compound; space group; case; theory; remark; result
gaseous AlMe(NH3); -; name: ammine(methyl)aluminium; G0W0@ωB97X-D3(BJ)//ωB97X-D3(BJ); not checked against measurements; "binding energy of occupied level 2, counted from the highest, with levels of like energy grouped 10.5 eV; binding energy of occupied level 3, counted from the highest, with levels of like energy grouped 13.2 eV; binding energy of occupied level 4, counted from the highest, with levels of like energy grouped 14.2 eV; binding energy of occupied level 5, counted from the highest, with levels of like energy grouped 18.2 eV; binding energy of occupied level 6, counted from the highest, with levels of like energy grouped 21.2 eV; binding energy of occupied level 7, counted from the highest, with levels of like energy grouped 29.2 eV"
In-Ga-Zn oxide (amorphous, 1:3:6 metal atomic ratio); -; Ga atom (bonded to 4 O at 1.81 to 1.90 Å), defect-free quenched configuration #7; r²SCAN; "such values missed their lab check; a learned potential made the glass; the sign means little, as η is near 1"; "⁷¹Ga quadrupolar coupling constant C_Q -12.3 MHz; asymmetry η_Q of the quadrupole coupling tensor 0.94"
AlP:S (F-43m, [S] = 1.5×10²¹ cm⁻³, 6.25% of the P sublattice); -; neutral dopants in a periodic supercell, undoped r2SCAN lattice parameters, without SOC; TASK on r²SCAN geometries; not checked against measurements; Fermi level position above the CBM 0.549 eV
beta-Ga2O3; C2/m; N–S defect pair (N_O–S_O), most stable geometry for each charge state; r²SCAN; not checked against measurements; "lowest principal value of the elastic dipole tensor for q = +1, E_F = E_VBM (positive = expansive) 4.9 eV; middle eigenvalue of the elastic dipole tensor, charge state +1, E_F at the valence band maximum (positive for lattice expansion) 17.3 eV; most positive principal value of the elastic dipole tensor for charge state +1, Fermi level pinned at the VBM (positive for an expansive defect) 17.7 eV"
reaction Ni(iPr-amd)2* + H* → Ni(iPr-amd)* + HiPr-amd* on Al-terminated NiAl(100); -; HiPr-amd: N,N'-diisopropylacetamidine, iPr-amd: N,N'-diisopropylacetamidinate; optB88-vdW//rev-vdW-DF2; "the same calculation in rev-vdW-DF2 missed its lab check; an adsorbed state has a lower form, perhaps behind a barrier; the path may rise further; a lower minimum lies just before the saddle; only an estimate, as no saddle converged; the top lies below the separated reactants or products"; ΔE‡ from the separately adsorbed reactants -0.18 eV
Rh atom dissolved interstitially in amorphous Ta2O5; -; q = +3 e, Fermi level in mid-gap, arithmetic mean over the global-minimum sites of the cells; HSE06 on r²SCAN geometries; "not checked against measurements; a learned potential made the glass"; E_sol (ref. free Rh atom) -3.95 eV
indium zinc oxide (amorphous, 2 In per 1 Zn); -; "In atom (with a share of the trapped electrons; neighbours O at 2.12, 2.15, 2.28 and 2.56 Å; nearest metal In at 2.97 Å; 4.5 Å from the defect) at interstitial H (charge -1; as a hydroxyl; nearest metals Zn at 2.5 Å, Zn at 2.6 Å, In at 2.7 Å, In at 2.8 Å and In at 2.9 Å)"; r²SCAN; "such values missed their lab check, which had only other elements; a learned potential made the glass; metals trap two of the electrons, and in HSE06 such forms are almost never as stable as charge +1; includes a lasting rearrangement of the glass"; "indium-115 quadrupolar coupling C_Q 192 MHz; asymmetry η_Q of the quadrupole coupling tensor 0.25"
Me3SiNMe2 on the clean ZrN(100) surface; -; not dissociated, surface concentration 0.73E14 cm-2; rev-vdW-DF2; -; d_min(N_ads-Zr_surf) 2.63 Å
gallium zinc oxide (amorphous, 5 Ga per 1 Zn); -; "Ga atom (bonded to 4 O; to 5 O without the defect; 2.26 Å from the defect) at an O vacancy holding two H (charge +2; as one H on metal and a hydroxyl; the missing O was bonded to 3 Ga; nearest metals Ga at 1.6 Å, Ga at 2.6 Å, Ga at 3.0 Å, Ga at 3.3 Å and Ga at 3.3 Å)"; r²SCAN; "not checked against measurements; a learned potential made the glass; without the cell's charged background, about 0.2 eV higher per unit of positive charge; with the core hole its sign may differ"; "initial-state chemical shift of the Ga 1s binding energy from its mean in the defect-free film 0.52 eV; initial-state chemical shift of the Ga 1s XPS binding energy from the same atom's defect-free value 0.48 eV"
amorphous indium hafnium oxide (In:Hf = 5:1 in atomic ratio) with interstitial hydrogen; -; Δμ = 0 relative to ½H2, E_F = CBM, sample 5 with 155 atoms; r²SCAN; "a learned potential made the glass; not checked against measurements"; "formation energy of the energetically most favourable site, charge +1 -1.03 eV; lowest formation energy over sites at charge -1, considering only hydride configurations at -1 0.88 eV; minimum formation energy across sites in the -1 charge state (O–H configuration with two electrons trapped nearby) 0.47 eV"
antiparallel bilayer of Bi2SeTe2 in AbCaB BaCbA stacking; -; stacking listed bottom to top, anions in uppercase; rev-vdW-DF2; "not checked against measurements; sensitive to the choice of valence shells"; "energy relative to AbCaB CbAcB stacking 132.90 meV per unit cell; van der Waals gap (distance between facing atomic planes) 3.908 Å"
first transition state in the aqueous oxidation of the Si-Si bond of Si(OH)3-Si(OH)3 (a cluster model of silicon) by peracetic acid; -; "3 further explicit waters, etchant at 1 mol/L, multistep oxidation; at this point: Si-O forms"; ωB97M-V/SMD//B3LYP-D4; -; "Wiberg index of the scissile Si–Si bond to the leaving group 0.80; IAO charge on the central Si atom 1.42 e; IAO charge q(Si) of the leaving atom 1.50 e; forming-bond Si–O Wiberg index 0.07"
m-HfO2; -; Te-for-O substitution, charge -1, spin 1/2, on the O site with 3 Hf at a mean 2.08 Å, about C1 symmetry, nucleus: Hf with 6 O at 2.10 to 2.24 Å and 1 Te at 2.58 Å, with the most spin; HSE; "hardly checked against measurements for such a metal; the orbital term is left out, and may be large; the isotropic part lacks core polarization"; "hafnium-177 hyperfine interaction tensor eigenvalue closest to zero -13.8 MHz; intermediate-magnitude principal value of the ¹⁷⁷Hf hyperfine tensor -24.0 MHz; largest-magnitude principal value of the ¹⁷⁷Hf hyperfine tensor -41.5 MHz"
F-covered monoclinic HfO2(-111), 18.3 F atoms/nm²; -; "reaction Hf* + F* + Si(CH3)3(OCH3)(g) → Hf(OCH3)* + SiF(CH3)3(g) at a top Hf atom (originally bonded to 6 F; already out on the surface, 6.3 Å from its lattice site), surface: rebuilt, cell area: 1.31 nm²"; rev-vdW-DF2//r²SCAN+rVV10; "not checked against measurements; includes a rearrangement of the surface; the surface has many rebuilt forms, and lower ones may exist; the surface is metastable, as it has a lower form"; reaction energy of ligand uptake -0.26 eV
the aqueous cleavage of the Al-P bond of AlCl2(H2O)-PH2 (a cluster model of AlP) by HCl; -; 3 further explicit waters, etchant at 1 mol/L, its parts already together, a path on which the metal first binds the new group; DLPNO-CCSD(T)/CBS//B3LYP-D4 plus ωB97M-V/SMD solvation; "this method missed its lab check; includes the metal's uptake of water; the metal may hold too few waters"; "Gibbs free energy of association of the separated reactants into the reactant complex at 25 °C 2.2 kJ/mol; free energy ΔG at 25 °C of the first activated complex, for transfer of H, taking the separated reactants as zero 20.3 kJ/mol; G(INT1) − G(separated reactants), intact bond, metal with no new group other than water, 25 °C -98.4 kJ/mol; Gibbs energy of the Al–Cl bond-forming transition state (TS2) at 25 °C measured from the reactants at infinite separation -46.9 kJ/mol; G_rel of intermediate 2 after coordination of a new non-water ligand to the metal and before bond cleavage (25 °C, reference: separated reactants) -79.2 kJ/mol; free energy at 25 °C of the third activated complex (cleavage of the Al-P bond) with the separated reactants taken as zero -77.1 kJ/mol"
Al2Cu; I4/mcm; vacancy-mediated Sb diffusion, substitutional on the Al site, paired with V_Al; optB86b-vdW on r²SCAN geometries; "the same calculation in r2SCAN missed its lab check; an upper bound"; diffusion activation energy at constant vacancy concentration 0.41 eV
Si; Fd-3m; Nb_Si at the 30° Shockley partial, Burgers vector 1/6⟨112⟩, line along ⟨110⟩, glide plane (111), core structure: glide set, with its core atoms paired along the line, one defect per 15.4 Å of line; HSE06 on r²SCAN geometries; not checked against measurements; "equilibrium charge state q at the dislocation core for E_F = E_VBM + E_g/2 0.00 e; most stable charge state in the bulk with the Fermi level at mid-gap 0.00 e; core-site defect level (+1/0) above bulk E_v 0.55 eV; core-site defect level (0/-1) above bulk E_v 1.06 eV; charge transition level ε(+1/0) in the bulk, relative to the VBM 0.40 eV; charge transition level ε(0/-1) in the bulk, relative to the VBM 0.66 eV"
monoclinic HfO2(001) on amorphous SiO2; -; "O atom (bonded to 3 Hf at 2.02 to 2.07 Å; 2.3 Å from the defect's centre; 6.0 Å into the monoclinic HfO2 from the interface) at interstitial H (charge -1; 4.5 Å into the monoclinic HfO2 from the interface) in a stack"; PBEsol ΔSCF on HSE06 geometries; "atoms' shifts narrowly missed their lab check; one small model of the interface"; "XPS binding-energy shift of O 1s from the same atom's defect-free value -0.15 eV; contribution of initial-state effects to the oxygen 1s XPS shift compared with the same atom without the defect -0.15 eV; contribution of final-state screening to the oxygen 1s XPS shift compared with the same atom without the defect 0.00 eV"
Ru(0001), with a quarter layer of O in hcp hollows (2×2); -; "surface Ru atom (bonded to H, O and 9 Ru; 1.1 Å below the adsorbate-free surface's top heavy atom; one of 2 alike) beside reacted dicobalt hexacarbonyl tert-butylacetylene (split into C12H9Co2O6 (on O and Ru) and H (on Ru)), coverage 0.57 per nm²"; r²SCAN+rVV10; other products may be lower; "bond distance R(Ru–H) 1.86 Å; bond distance R(Ru–O) 2.01 Å; Ru-Ru bond length (min) 2.55 Å; longest Ru-Ru bond distance 2.83 Å"
solid-state Be4(NO3)6O; -; molecules packed in space group P3, Z(primitive) = 3; r²SCAN+rVV10//rev-vdW-DF2; the same calculation in rev-vdW-DF2 missed its lab check on differences between like compounds; "energy of sublimation in the static-lattice approximation 141.0 kJ/mol; ΔH_subl at T = 298 K 136.2 kJ/mol"
w-Al0.67Sc0.33N:(Zn,O) with Zn substituting 2.08% of cations and O substituting 2.08% of anions; -; stress-free, single Al31Sc16ZnN47O special quasirandom structure, collective polarization reversal through the hexagonal-BN-like intermediate; r²SCAN+rVV10; "this method missed its lab check; real films switch at far lower fields"; "intrinsic switching field from the maximum slope of the energy path, forward 11.7 MV/cm; intrinsic coercive field from the maximum slope of the switching path, backward 11.3 MV/cm"
CH3 adsorbed on Si-terminated tetragonal MoSi2(112) precovered with 3.6 (Cp) per nm²; -; 1.65 nm² cell; rev-vdW-DF2; the search may have missed a lower arrangement of the layer; "d_min(C–Si), adsorbate C to surface Si 1.90 Å; length of the C–H bond in the adsorbed state 1.10 Å"
gallium zinc oxide (amorphous, 1 Ga per 5 Zn); -; "Zn atom (bonded to 4 O; 3.64 Å from the defect) at an O vacancy (charge +2; the missing O was bonded to 1 Ga and 2 Zn; nearest metals Zn at 2.0 Å, Zn at 2.7 Å, Ga at 2.7 Å, Zn at 2.8 Å and Zn at 3.0 Å)"; r²SCAN; "such values missed their lab check; a learned potential made the glass; includes a lasting rearrangement of the glass; the sign means little, as η is near 1"; "QCC C_Q for Zn-67 -11.6 MHz; asymmetry η_Q of the quadrupole coupling tensor 0.91"
gallium zinc oxide (amorphous, 1 Ga per 2 Zn); -; "Zn atom (with a share of the trapped electrons; neighbours O at 2.00, 2.13 and 2.19 Å; nearest metal Ga at 2.70 Å; 1.56 Å from the defect) at an O vacancy (charge 0; the missing O was bonded to 1 Ga and 2 Zn; nearest metals Zn at 1.6 Å, Zn at 1.6 Å, Ga at 1.6 Å, Zn at 3.3 Å and Zn at 3.4 Å)"; HSE06 on r²SCAN geometries; "such values missed their lab check; a learned potential made the glass"; "QCC C_Q for Zn-67 -24.0 MHz; asymmetry η_Q of the quadrupole coupling tensor 0.17"